[r2SCANh] Bi3AlO6 (space group Cmc2_1, orthorhombic): energy of formation = -1.68 eV/atom